First-principles data

We ran RPBE on r2SCAN geometries on Sb_i in V2N (P-31m) (remark: not checked against measurements) and found that its E_sol(Sb) vs. bulk Sb is 6.97 eV. When *Zr(CH3)Br3 + *H → *ZrBr3 + *CH4 on ZrAl3(110) (D0₂₃, Al-terminated) is calculated with harmonic transition-state theory on RPBE//rev-vdW-DF2, the log10 of the site-normalized forward rate constant in s⁻¹ at unit coverages, 200 °C is 4.2, the log10 of the site-normalized forward rate constant in s⁻¹ at unit coverages, 300 °C is 5.8, the log10 of the site-normalized forward rate constant in s⁻¹ at unit coverages, 400 °C is 7.0 and the log10 of the backward rate constant in site⁻¹ s⁻¹ at 300 °C and unit coverages is 2.5. We ran optB86b-vdW on r2SCAN geometries on Li on Al's site in ScAl (Pm-3m) (rich limits set by the pure elements or spontaneous vacancies, ignoring other compounds) (remark: not checked against measurements) and found that its Li impurity formation energy in the Sc-rich limit, referenced to bulk Li is -0.41 eV and its Li impurity formation energy in the Al-rich limit, referenced to bulk Li is 0.54 eV. When interstitial N near the interface of SiO2 on Si3N4 (1.2 Å into the amorphous SiO2 from interface 1, bonded to 1 N at charge +3, bonded to 3 Si at charge -3) is calculated with TASK (remark: one site in one model; its rebonding leaves an atom further out short of a bond; the defect moves or rebonds away from this site; not converged with the cell's size; its depth differs with its charge; the same calculation in HSE06 missed its lab check), the disproportionation energy U_eff for 2 D^q → D^(q+1) + D^(q−1), q = +2 is 1.07 eV and the disproportionation energy U_eff for 2 D^q → D^(q+1) + D^(q−1), q = +1 is 0.36 eV. When the intermediate in the aqueous cleavage of the Si-O bond of Si(OH)3-OGe(OH)3 (a cluster model of SiGe's oxide) by water (helped by NH3) (3 further explicit waters, etchant at 1 mol/L, associative path; at this point: adduct) is calculated with ωB97M-V/SMD//B3LYP-D4, the WBI(Si–O_leaving) is 0.50, the IAO net charge q(Si) of the central atom is 1.86 e and the IAO-derived partial atomic charge on the O being displaced is -0.97 e. When an O atom (neighbours Ga at 1.80 Å (which has 4 O), In at 2.07 Å (5 O), In at 2.32 Å (5 O)) in amorphous indium gallium oxide with an atomic In:Ga ratio of 2:1 (quenched structure 3, no defects, broadening of 1 eV, energy axis shifted so the ZnO peak matches experiment) is calculated with r2SCAN with a full core hole (remark: such values missed their lab check; a learned potential made the glass), the oxygen K-edge XAS onset (0.25 Mb cross-section threshold) is 531.51 eV, the spectral centroid Ec of the oxygen K-edge absorption in the range 528 to 548 eV is 538.66 eV, the position of the 1st of 4 absorption peaks at the O K edge is 533.3 eV, the O K-edge NEXAFS peak energy (2nd peak out of 4) is 537.3 eV, the O K-edge absorption peak energy (3rd of 4 peaks) is 539.5 eV and the photon energy of the 4th of 4 absorption maxima at the oxygen K edge is 545.7 eV. We ran r2SCAN+rVV10 on Gd-substituted m-phase Hf0.25Zr0.75O2 (P21/c) with a Gd cation fraction of 6.25% and a compensating O-vacancy fraction of 1.56% (zero stress, one Zr23Hf7Gd2O63 special quasirandom structure (SQS)) and found that its Bader charge of Gd (average) is 2.20 e, its Bader charge of Zr (average) is 2.68 e, its Bader charge of Hf (average) is 2.72 e and its Bader charge of O (average) is -1.35 e. We ran r2SCAN ΔSCF on HSE06 geometries on a Hf atom (bonded to 2 F at 1.92 to 2.14 Å and 4 O at 1.95 to 2.25 Å; bonded to the added F; 0.9 Å into the orthorhombic Hf0.5Zr0.5O2 from the interface) at an O vacancy with added 2 F (charge 0; at the interface) in a stack of orthorhombic Hf0.5Zr0.5O2(100) film on an amorphous SiO2 substrate (remark: atoms' shifts narrowly missed their lab check; one small model of the interface; the alloy is an ordered stand-in; the frozen core made Hf's shifts 21% too large in test molecules) and found that its Hf 4f binding energy shift with respect to the same atom without the defect is -0.05 eV. When the recoil ejection of SiF from the surface of Si(110), with one H on each top Si atom, then modified (H replaced by F: 0.8 per nm²) (kick along the outward normal to the group SiF as a whole, which has 3 Si-Si bonds to the surface and whose Si lies 1.31 Å below the highest atom, 1.25 nm² cell at 0 K, one trajectory after a recoil of 10.1 eV) is calculated with r2SCAN molecular dynamics, the displacement of the most displaced slab atom as the departing SiF clears the surface is 0.54 Å. When F on O's site next to N on O's site in rutile SnO2 (P42/mnm) (charge +1, spin 1/2, about C2v symmetry, nucleus: O with 3 Sn at 2.01 to 2.06 Å, 3.27 Å from the atom with the most spin, mean of 2 alike) is calculated with DD-PBE0 on HSE06 geometries, the a_iso(¹⁷O) is 1.38 MHz, the ¹⁷O dipolar hyperfine coupling T (A∥ = a_iso + 2T) is 0.20 MHz, the oxygen-17 quadrupole coupling constant (QCC) is 6.38 MHz and the ∫(ρ↑ − ρ↓) dV over the atom's Voronoi cell is -0.003 electrons. When V_S near the a-Al2O3/1L-MoS2 interface (within 1L MoS2, 1.5 Å away from interface no. 1) is calculated with HSE06+D3(BJ) (remark: one site in one model; shallow levels aren't counted; a broken-symmetry spin state), the stable charge q (EF at the ML MoS2 VBM) is 1 e and the ground-state defect charge q with εF at the monolayer MoS2 conduction-band minimum is -2 e. When the bond-breaking step N2H4* → NH2NH* + H* on chlorine-precovered molybdenum (110), 5.3 Cl nm⁻² (supercell area of 1.12 nm²) is calculated with optB88-vdW//rev-vdW-DF2 (remark: the same calculation in rev-vdW-DF2 missed its lab check on clean surfaces' barriers; the layer rearranges into a higher form than its reference, and a lower one may exist), the activation energy from the adsorbed reactant is 0.75 eV, the reverse Ea relative to isolated adsorbed products is 1.65 eV and the TS energy shift, covered minus clean surface, gas-referenced is 0.35 eV. When the etch step (*O)2SiF2 + HF(g) + NH3(g) → (*O)SiF3 + *OH + NH3(g) (HF breaking the Si-O back bond, with NH3 as the proton's relay; once the site has reacted with 1 HF) on a-SiO2 surface, OH coverage 4.1 nm⁻² (initial bond lengths at one Si site: Si–F 1.57 and 1.57 Å, Si–O 1.61 and 1.61 Å, cell area 1.45 nm²) is calculated with HSE06-D3(BJ)//r2SCAN+rVV10 (remark: not checked against measurements; one patch of a glass that a learned potential made; one site of one small amorphous model; the surface is metastable, as it has a lower form), the reaction energy from the separated reactants to the separated products is -0.30 eV, the energy of reaction at the most favorable site found, from isolated reactants to desorbed products is -0.56 eV and the energy of the adsorbed product state with respect to the separated reactants is -1.03 eV. When the aqueous cleavage of the Si-O bond of Si(OH)2F-OSiH3 (a cluster model of SiO2) by HF2⁻ (no further explicit waters, etchant at 1 mol/L, associative path) is calculated with r2SCAN-D4/SMD//B3LYP-D4 (remark: this method missed its lab check; the change with temperature is unreliable; with so few waters the barrier may be far off), the log10 of the per-bond transition state theory rate in s⁻¹ at 80 °C in 1 M etchant is 7.6. When a surface Ti atom (bonded to 5 O, and to O of the adsorbate; 1.0 Å below the adsorbate-free surface's top heavy atom) beside the adsorbed product of the step MeOH → OMe* + H* (MeOH dissociates at a bond to H) on bare rutile TiO2(110) (coverage 0.87 per nm²) is calculated with r2SCAN on r2SCAN+rVV10 geometries (remark: the product may have lower forms), the Bader effective charge of titanium in the ground state is 2.31 e. When Ge_Hf in zircon-type HfSiO4 (overall spin moment 1 μB when the defect charge is +1, 0 μB when it is 0) is calculated with HISS (remark: such barriers missed their lab check, and real ones can be far lower), the ΔEb for hole capture, q = 0 (classical, from potential energy curves along the configuration coordinate) is 0.01 eV and the Eb (Marcus), hole capture, q = 0 is 0.02 eV. When migration of the beryllium interstitial in Nb2N (P-31m) is calculated with r2SCAN, the beryllium Bader net charge in the minimum-energy state is 0.41 e, the magnetic moment of Be in the lowest-energy state is 0 μ_B, the relaxation volume Ω_rel of the lowest-energy state is 7.8 Å3, the minimum Be-Nb distance in the ground state is 2.25 Å and the minimum Be-N distance in the ground state is 2.58 Å. When Be_Ga in GaN (charge 0, spin 1/2, about C3v symmetry, nucleus: Be with 3 N at 1.71 Å, part of the defect, 2.65 Å from the atom with the most spin) is calculated with r2SCAN on HSE06 geometries, the isotropic ⁹Be HFCC a_iso is 1.66 MHz, the ⁹Be anisotropic hyperfine parameter b (A∥ = a + 2b) is -0.47 MHz, the e²qQ/h (⁹Be) is 2.00 MHz and the ∫(ρ↑ − ρ↓) dV over the atom's Voronoi cell is 0.002 electrons. We ran r2SCAN on a Ga atom (bonded to 4 O; 3.16 Å from the defect) at two interstitial H from a split H2 (charge 0; as one H on metal and a hydroxyl; the metals nearest to either H are Zn at 1.6 Å, In at 2.7 Å, In at 2.8 Å, Zn at 2.8 Å and In at 3.1 Å) in amorphous oxide with a metal composition of In:Ga:Zn = 2:1:2 (remark: such values missed their lab check; a learned potential made the glass; the sign means little, as η is near 1) and found that its quadrupole interaction constant C_Q of the ⁷¹Ga nucleus is 18.0 MHz and its electric-field-gradient (EFG) asymmetry η is 0.99. We ran r2SCAN on HSE06 geometries on Mo_Al in AlN (charge -1, spin 2, about C1 symmetry, nucleus: N with 3 Al at 1.86 Å and 1 Mo at 2.12 Å, 2.12 Å from the atom with the most spin) and found that its CQ(¹⁴N) is 0.69 MHz and its ∫(ρ↑ − ρ↓) dV over the atom's Voronoi cell is 0.127 electrons. When a parallel WSi2N4 bilayer sliding from AbBcBbA BcCaCcB to AbBcBbA CaAbAaC stacking (biaxial strain ε = +4%, site order: bottom to top, uppercase = anion) is calculated with HSE06-D3(BJ) on r2SCAN+rVV10 geometries (remark: not checked against measurements), the change in the vacuum-to-vacuum electric potential difference, top minus bottom is -398.8 mV and the switchable out-of-plane polarization P_2D (half the absolute change in dipole per area) is 1.766 pC/m. When gaseous 1,4-C6H4F2 (name: 1,4-difluorobenzene) is calculated with G0W0@ωB97X-D3(BJ)//ωB97X-D3(BJ), the ionisation energy of occupied level 1, counted from the highest, degenerate levels grouped is 9.3 eV, the ionisation energy of occupied level 2, counted from the highest, degenerate levels grouped is 10.1 eV, the ionisation energy of occupied level 3, counted from the highest, degenerate levels grouped is 12.9 eV, the ionisation energy of occupied level 4, counted from the highest, degenerate levels grouped is 14.0 eV, the ionisation energy of occupied level 5, counted from the highest, degenerate levels grouped is 14.8 eV and the ionisation energy of occupied level 6, counted from the highest, degenerate levels grouped is 15.5 eV. When Ga-Gd co-doped h-BN-like AlN (12.5% Ga, 12.5% Gd of cation sites), constrained to be planar (zero stress, one Al36Ga6Gd6N48 special quasirandom structure (SQS)) is calculated with r2SCAN (remark: not checked against measurements), the relative energy with respect to the wurtzite phase is 275.1 meV per formula unit. We ran HSE06 on Rh_Al in sapphire (Al2O3) (+1 charge state, S = 1/2, symmetry close to C1) and found that its total aluminum spin population is 0.01 electrons, its total oxygen spin population is 0.26 electrons and its total rhodium spin population is 0.73 electrons. When TiF4 adsorbed on the Al-terminated (110) face of Al3Ti after preadsorption of 7.1 CH3 species per nm² (supercell area of 1.4 nm²) is calculated with optB88-vdW//rev-vdW-DF2 (remark: the same calculation in rev-vdW-DF2 missed its lab check on clean surfaces; the surface itself rearranges; the layer rearranges into a lower form than its reference; an adsorbed state may be short-lived; the layer has a lower arrangement that the search missed; the search may have missed a lower arrangement of the layer; the layer is metastable), the adsorption energy E_ads (negative = bound) is -1.47 eV and the adsorption energy relative to that on the clean surface (positive = destabilized) is 1.00 eV. When diffusion of the Al vacancy along the coincidence interface of Al-terminated θ-CuAl2(001) with N-terminated WC-type TaN(0001) (commensurate 3:15 interface supercell, rotated 15°, TaN strained 0.1%/-3.7%) is calculated with r2SCAN (remark: this method missed its lab check; an idealized interface), the defect segregation energy with respect to bulk CuAl2 (negative = bound) is -1.04 eV. When the gas-phase ligand exchange Cu(iPr-amd) + SiCl4 → CuCl + SiCl3N(C(CH3)(NCH(CH3)2))(CH(CH3)2) (iPr-amd: N,N'-diisopropylacetamidinate) is calculated with ωB97X-D3(BJ), the entropy of the singlet transition state relative to the separated reactants at 298 K and 1 bar is -194.6 J/(mol K) and the zero-point energy correction to the activation enthalpy from separated reactants (singlet pathway) is 4.5 kJ mol⁻¹. When Si3Ge (P-4m2) with a substitutional N concentration of 2.5×10²⁰/cm³ (2.08% of Ge lattice sites) (chemically ordered alloy, supercell of neutral dopants, lattice constants from undoped r2SCAN, m dopant site, SOC not included) is calculated with TASK on r2SCAN geometries (remark: not checked against measurements; another form is close in energy, and other methods may prefer it), the energy shift of the lowest minority-spin split CBM level relative to the undoped host is -0.069 eV, the spectral weight of the lowest minority-spin CBM-derived level is 73 %, the doping-induced energy shift of the second-lowest CBM sublevel, minority spin is 0.164 eV and the spectral weight of the next-to-lowest minority-spin level formed by the splitting of the bottom of the conduction band is 21 %. We ran rev-vdW-DF2//r2SCAN+rVV10 on the reaction O-H* + O-TaCl4* → (O)2TaCl3* + HCl (later ligand exchange; following O-H* + TaCl5 → O-TaCl4* + HCl; the grafted Ta is bonded to one O of the surface; one surface proton has also moved) on amorphous Ta2O5 with 4.7 OH groups per square nanometer (1.27 nm² supercell) (remark: not checked against measurements; may be largely strain; one patch of a glass that a learned potential made) and found that its reaction energy including product desorption is 0.49 eV and its ΔE(ads. products), pre-desorption reaction energy is 0.46 eV. We ran r2SCAN+rVV10//rev-vdW-DF2 on the cleavage of AlI3* into AlI2* and I* on the (111) face of Al/Sc-terminated Al3Sc predosed with 2.5 Me-amd per square nanometre (2.03 nm² cell, Me-amd: N,N'-dimethylacetamidinate) (remark: the same calculation in rev-vdW-DF2 missed its lab check on clean surfaces' barriers; an adsorbed state may be short-lived; it may split as it lands) and found that its activation energy from the adsorbed reactant is 0.11 eV. When an ordered monolayer of the thiol C6H5F9S (R-SH → RS* + ½ H2, R = 1H,1H,2H,2H-perfluorohexyl) on bare Au(111) (2.75 molecules per nm², 1 per cell) is calculated with r2SCAN+rVV10 on rev-vdW-DF2 geometries (remark: not checked against measurements; without the herringbone reconstruction), the Φ_bare is 5.28 eV. When a Zn atom (bonded to 4 O; to 5 O without the defect; 2.30 Å from the defect) at an O vacancy holding two H (charge +2; as one H on metal and a hydroxyl; the missing O was bonded to 1 Ga and 3 Zn; nearest metals Ga at 1.7 Å, Zn at 2.1 Å, Zn at 2.1 Å, Zn at 2.3 Å and Zn at 3.4 Å) in amorphous gallium zinc oxide with an atomic Ga:Zn ratio of 1:5 is calculated with HSE06 on r2SCAN geometries (remark: such values missed their lab check; a learned potential made the glass; the sign means little, as η is near 1), the ⁶⁷Zn NQCC (C_Q) is -22.3 MHz.